Simulation summary

bare W(110) slab, surface W atom (bonded to 10 W, and to Cl and B of the adsorbate; 0.1 Å above the adsorbate-free surface's top heavy atom; one of 3 alike) beside intact adsorbed BCl3, adsorbate coverage of 0.88 per nm² by r²SCAN on r²SCAN+rVV10 geometries (remark: at best metastable, as a reacted form is lower) -> ground-state QTAIM charge of W 0.22 e, Bader atomic charge q(W) in the core-hole final state, hole charge counted -0.36 e, full span of initial-state W 4f7/2 XPS shifts within the set of like atoms (highest − lowest) 0.15 eV